Task: estimate the HSE result for Na6CrO4(O2)2 (space group P21/m).
Answer: net spin moment 0.00 Bohr magnetons per atom

Task: estimate the r²SCAN result for TaIrCuGa (space group F-43m).
Answer: ΔHf -0.38 eV/atom